Ti2S3 (R-3m)
functional: r2SCAN+rVV10
min. optical phonon freq. at Γ (imag. as negative): 111.5 cm^-1